r2SCAN predicts that AlCu₂Hf [P6₃/mmc, #194] has an interband ε2 at 0.5 eV of 14, an interband ε2 at 0.75 eV of 18, an interband ε2 at 1 eV of 19, an interband ε2 at 1.25 eV of 19, an interband ε2 at 1.5 eV of 21 and an interband ε2 at 2 eV of 21.
r2SCAN predicts that ScPd2Ag [P4/mmm] has an interband ε2 at 3 eV of 17 and an interband ε2 at 5 eV of 6.3.
r2SCAN predicts that Pt₂ScZn₂ [P2₁/m, #11] has an interband ε2 at 0.5 eV of 64, an interband ε2 at 0.75 eV of 46, an interband ε2 at 1 eV of 34, an interband ε2 at 1.25 eV of 26, an interband ε2 at 1.5 eV of 21 and an interband ε2 at 2 eV of 16.
r2SCAN predicts that Au₂Ga₃Mg₂ [C2/m, #12] has an interband ε2 at 3 eV of 14 and an interband ε2 at 5 eV of 3.2.
r2SCAN gives Zr2Ni21B6 [Fm-3m] an interband ε2 at 0.5 eV of 86, an interband ε2 at 0.75 eV of 72, an interband ε2 at 1 eV of 44, an interband ε2 at 1.25 eV of 26, an interband ε2 at 1.5 eV of 26 and an interband ε2 at 2 eV of 20.
r2SCAN gives HfSb₄Zr₃ [P3m1, #156] an interband ε2 at 0.5 eV of 47, an interband ε2 at 0.75 eV of 40, an interband ε2 at 1 eV of 40, an interband ε2 at 1.25 eV of 28, an interband ε2 at 1.5 eV of 22 and an interband ε2 at 2 eV of 13.
r2SCAN predicts that AlIr₂SrTa [I-4m2, #119] has an interband ε2 at 3 eV of 13 and an interband ε2 at 5 eV of 8.5.
r2SCAN predicts that CaPtZn₁₁ [C2/m, #12] has an interband ε2 at 0.5 eV of 149, an interband ε2 at 0.75 eV of 83, an interband ε2 at 1 eV of 46, an interband ε2 at 1.25 eV of 33, an interband ε2 at 1.5 eV of 28 and an interband ε2 at 2 eV of 19.
r2SCAN gives Mg3RhAg [Cmcm] an interband ε2 at 3 eV of 12 and an interband ε2 at 5 eV of 3.3.
r2SCAN gives CGaTi₃ [P4/mbm, #127] an interband ε2 at 0.5 eV of 22, an interband ε2 at 0.75 eV of 26, an interband ε2 at 1 eV of 22, an interband ε2 at 1.25 eV of 20, an interband ε2 at 1.5 eV of 18 and an interband ε2 at 2 eV of 20.
r2SCAN predicts that Ru₂ScSi [P4/mmm, #123] has an interband ε2 at 3 eV of 14 and an interband ε2 at 5 eV of 17.
r²SCAN+rVV10 gives Bi₃LaPd₃ [P6₃/m, #176] an interband ε2 at 0.5 eV of 59, an interband ε2 at 0.75 eV of 45, an interband ε2 at 1 eV of 34, an interband ε2 at 1.25 eV of 26, an interband ε2 at 1.5 eV of 22 and an interband ε2 at 2 eV of 16.
r2SCAN predicts that Au₅MgTe [P4/mmm, #123] has an interband ε2 at 3 eV of 9.3 and an interband ε2 at 5 eV of 5.2.
r2SCAN gives AuBiPd₃ [P2₁/m, #11] an interband ε2 at 3 eV of 12 and an interband ε2 at 5 eV of 6.2.
r2SCAN gives Ba₂Ge₃In₅ [P-4m2, #115] an interband ε2 at 0.5 eV of 45, an interband ε2 at 0.75 eV of 37, an interband ε2 at 1 eV of 42, an interband ε2 at 1.25 eV of 37, an interband ε2 at 1.5 eV of 28 and an interband ε2 at 2 eV of 23.
r2SCAN gives ReSiV₂ [Ama2, #40] an interband ε2 at 0.5 eV of 47, an interband ε2 at 0.75 eV of 40, an interband ε2 at 1 eV of 43, an interband ε2 at 1.25 eV of 36, an interband ε2 at 1.5 eV of 36 and an interband ε2 at 2 eV of 34.